Compound; System; Theory; Remark; Result
Ti5Si3(10-11)/Si(001) interface with S substituted for Si; at a coverage of 1.69 × 10¹⁴ atoms cm⁻²; r2SCAN meta-GGA; "another sort of site lies lower; a lone dopant may differ; an idealized interface; this method failed its lab check"; "electron barrier 0.10 eV; hole barrier 0.68 eV"
Pd3Sn on Ge(110); -; r2SCAN meta-GGA; -; interface energy 0.23 J/m²
ReO3(110) with an Os(0001) overlayer; -; r²SCAN+rVV10; -; spacing 2.01 Å
Ag(111)–ML InSe interface; -; r²SCAN+rVV10 with HSE06 band edges; this method failed a lab check: a barrier's change between two contacts, against spectra; "electron barrier 0.152 eV; hole barrier 2.26 eV"
P63/mmc TaS2(0001) on P-3m1 ZrSe2(0001); -; r²SCAN+rVV10; this method failed a lab check: work of separation; work of separation 0.30 J/m²
Zr3GeO8(001)/Ni(100) stack; -; r²SCAN+rVV10; this method missed its lab check; "static permittivity of the film's bulk crystal along the normal 15.7; electronic permittivity of the film's bulk crystal along the normal 4.56"
LiYF4(101) with a Ti(0001) overlayer; -; r²SCAN+rVV10; -; spacing 1.47 Å
CaMoO4(112)/PbSe(111) stack; -; r²SCAN+rVV10; -; "work of separation 0.24 J/m²; shortest distance across 2.66 Å; interface dipole -0.20 eV"
Zn2SnO4(101) [spinel (111)] on a rhombohedral MoS2(0001) substrate; -; r²SCAN+rVV10 with HSE06 band edges; -; "valence offset (film less substrate) -0.17 eV; conduction offset (film less substrate) 1.23 eV"
CuBSe2(101)/ScAl3N4(010) [wurtzite (11-20)] stack; -; r²SCAN+rVV10; -; "work of separation 1.38 J/m²; shortest distance across 1.91 Å; interface dipole 1.20 eV"
YIr2(110)/GaP(110) contact; -; r²SCAN+rVV10 with HSE06 band edges; this method failed a lab check: a barrier's change between two metals on one substrate; "electron barrier 1.29 eV; hole barrier 0.92 eV"
amorphous SiO2/largely crystalline HfO2 with a mixed oxide layer of 75% C and 25% Lu; -; r2SCAN meta-GGA; a learned potential made the glass; "threshold shift -0.466 V; added thickness 3.512 Å; energy per cation from its crystalline oxide -0.017 eV"
TlI(111) on a tetragonal BaTiO3(110) substrate; -; r²SCAN+rVV10 with HSE06 band edges; -; valence offset (film less substrate) 1.44 eV
Cmcm Pd3S(001) on Ima2 Ca2Ga2O5(010); -; r²SCAN+rVV10 with HSE06 band edges; this method failed a lab check: a barrier's change between two metals on one substrate; "electron barrier 1.65 eV; hole barrier 2.35 eV"
InBi(102)/Ir3Si4(100) stack; -; r²SCAN+rVV10; -; "work of separation 1.74 J/m²; shortest distance across 2.74 Å; contact potential -0.55 eV"
GaSb(100) contacted by Hf2Cu; -; r2SCAN meta-GGA; -; interface energy 0.23 J/m²
ZrH2(101)/tetragonal YSi2(001) stack; -; r²SCAN+rVV10; -; "work of separation 1.99 J/m²; shortest distance across 2.26 Å; contact potential -0.57 eV"
Fm-3m Co2FeAl(111) on P42/nmc Nb4O5(101); -; r²SCAN+rVV10; -; "work of separation 3.03 J/m²; shortest distance across 1.92 Å; contact potential 0.70 eV"
ZrSeS/MoSTe van der Waals heterostructure; -; r²SCAN+rVV10 with HSE06 band edges; unreliable, as it has next to no gap; electron barrier from the lower sheet into the upper -1.201 eV
4H-SiC(000-1) contacted by VAu2; -; r²SCAN with HSE06 band edges; this method failed its lab check; "electron barrier 0.87 eV; hole barrier 2.27 eV"
P63/mmc Nb2GaC(0001) on Fm-3m TiN(100); -; r²SCAN+rVV10; -; "work of separation 2.98 J/m²; shortest distance across 2.21 Å; contact potential 2.08 eV"
Bi2OS2(001)/Al5C3N(0001) stack; -; r²SCAN+rVV10; -; "work of separation 0.54 J/m²; shortest distance across 2.66 Å; interface dipole 0.07 eV"
Pd(111)/Ti2GaC(0001) stack; -; r²SCAN+rVV10; -; "work of separation 5.70 J/m²; shortest distance across 2.37 Å; contact potential 0.54 eV"
F-43m BeS(110) on Pn-3m Cu2O(110); -; r²SCAN+rVV10 with HSE06 band edges; -; "valence offset (film less substrate) -1.68 eV; conduction offset (film less substrate) 0.44 eV"
MoSSe/HfSSe van der Waals heterostructure; -; r²SCAN+rVV10 with HSE06 band edges; this method failed a lab check: barrier for holes; hole barrier from the lower sheet into the upper -0.585 eV
Im-3m Fe(111) on P-3m1 La2O3(0001); -; r²SCAN+rVV10 with HSE06 band edges; this method failed a lab check: a barrier's change between two metals on one substrate; "electron barrier 1.56 eV; hole barrier 3.72 eV"
cubic SrZrO3(110) on a CdSiAs2(101) substrate; -; r²SCAN+rVV10 with HSE06 band edges; -; "valence offset (film less substrate) -2.41 eV; conduction offset (film less substrate) 0.99 eV"
fcc Co(111)/SnSe2(0001) stack; -; r²SCAN+rVV10; this method failed a lab check: work of separation; work of separation 1.90 J/m²
La2Si2O7(001)/Pt(100) stack; -; r²SCAN+rVV10; this method missed its lab check; static permittivity of the film along the normal 10.8
BaMoO3(110)/CdTe(110) contact; -; r²SCAN+rVV10 with HSE06 band edges; this method failed a lab check: a barrier's change between two metals on one substrate; "electron barrier -0.24 eV; hole barrier 1.53 eV"
BP(110) with a Pb(111) overlayer; -; r²SCAN+rVV10; -; spacing 2.29 Å
amorphous B0.8Sc0.2O1.5 on 4H-SiC; -; r2SCAN meta-GGA; a learned potential made the glass; "insulator density 2.054 g/cm³; insulator's optical permittivity 2.388"